DFT results

* La3O4 (space group P-3m1, no. 164): GGA-PBEsol formation energy -3.27 eV/atom
* MnFe4Ir8 (space group Cm, no. 8): r²SCAN formation energy -0.12 eV/atom
* Cs2AgAsSe4 (space group Fddd): GGA-PBE formation energy -0.62 eV/atom
* LiRh (space group P-6m2): r²SCAN formation energy -0.17 eV/atom